Calculations on NbTiC<sub>2</sub> in R-3m, no. 166 with LAK yield a D(E) averaged from about 0.2 eV below to about 0.2 eV above E<sub>F</sub> of 0.313 states/eV per atom and an average Fermi velocity of 6.430 10⁵ m/s. With rev-vdW-DF2, we obtain for Pt<sub>2</sub>InSb in Pmn2<sub>1</sub>, no. 31 (on the lattice of Pt2InAs) a D(E) averaged from about 0.2 eV below to about 0.2 eV above E<sub>F</sub> of 0.326 states/eV per atom. Calculations on rock-salt indium arsenide (+1.6% uniaxial strain along [110], other dimensions held) with DFT (LDA) yield a D(E) averaged from about 0.2 eV below to about 0.2 eV above E<sub>F</sub> of 0.576 states/eV per atom and an average Fermi velocity of 8.384 10⁵ m/s. Calculations on PtAu2CdZn4 in R-3m with r2SCAN+rVV10 yield a D(E) averaged from about 0.2 eV below to about 0.2 eV above E<sub>F</sub> of 0.252 states/eV per atom. Calculations on WPBi in Pmn2<sub>1</sub>, no. 31 with DFT-PBE yield a D(E) averaged from about 0.2 eV below to about 0.2 eV above E<sub>F</sub> of 0.553 states/eV per atom. Calculations on CrMoN<sub>2</sub> in P-3m1, no. 164 (+1.5% biaxial strain in the (0001) plane) with r2SCAN+SOC (remark: doubtful) yield a D(E) averaged from about 0.2 eV below to about 0.2 eV above E<sub>F</sub> of 0.680 states/eV per atom and an average Fermi velocity of 4.281 10⁵ m/s. With DFT (LDA), we obtain for CoNiAl in Cm, no. 8 (-1% biaxial strain in the (001) plane) a D(E) averaged from about 0.2 eV below to about 0.2 eV above E<sub>F</sub> of 1.042 states/eV per atom, a spin polarization P close to the Fermi level of -9.81 % and a largest local spin magnetic moment μ<sub>spin</sub> of 0.292 Bohr magnetons. Calculations on FeCo<sub>2</sub>Ga in Cmmm, no. 65 (+2% biaxial strain in the (001) plane) with DFT-PBEsol yield a D(E) averaged from about 0.2 eV below to about 0.2 eV above E<sub>F</sub> of 0.372 states/eV per atom, a spin polarization P close to the Fermi level of 21.18 %, a largest local spin magnetic moment μ<sub>spin</sub> of 2.752 Bohr magnetons, a strain energy per atom of 6.009 meV per atom and a half-trace of the in-plane stress tensor (compression negative) of 4.565 GPa.